crystal & space group & method & result \\
\hline
FeIr$_6$Ti & P4/mmm & r²SCAN & electron occupation of the 3d subshell per titanium atom 2.8; E$_F$-referenced center of mass of the occupied Ti 3d partial DOS -2.64 eV; electron occupation of the 3d subshell per iron atom 6.5; E$_F$-referenced center of mass of the occupied Fe 3d partial DOS -3.62 eV; electron occupation of the 5d subshell per iridium atom 7.9; E$_F$-referenced center of mass of the occupied Ir 5d partial DOS -3.41 eV \\
C2H3O7PU & No. 14 & r²SCAN+rVV10 & electron occupation of the 2p subshell per carbon atom 2.5; occupied C 2p band center relative to the valence band maximum -4.47 eV; electron occupation of the 3p subshell per phosphorus atom 1.2; occupied P 3p band center relative to the valence band maximum -5.15 eV; electron occupation of the 2p subshell per oxygen atom 4.6; occupied O 2p band center relative to the valence band maximum -2.76 eV \\
Cl$_2$NdO$_2$Pr & P4mm & r²SCAN & electron occupation of the 5d subshell per praseodymium atom 1.3; occupied Pr 5d band center relative to the valence band maximum -1.95 eV; electron occupation of the 5d subshell per neodymium atom 1.2; occupied Nd 5d band center relative to the valence band maximum -1.94 eV; electron occupation of the 2p subshell per oxygen atom 4.8; occupied O 2p band center relative to the valence band maximum -1.11 eV \\
Cu$_5$GaSi & Cmcm & r²SCAN & electron occupation of the 3d subshell per copper atom 9.7; E$_F$-referenced center of mass of the occupied Cu 3d partial DOS -3.76 eV; electron occupation of the 4s subshell per gallium atom 1.4; E$_F$-referenced center of mass of the occupied Ga 4s partial DOS -7.24 eV; electron occupation of the 4p subshell per gallium atom 2.8; E$_F$-referenced center of mass of the occupied Ga 4p partial DOS -4.00 eV \\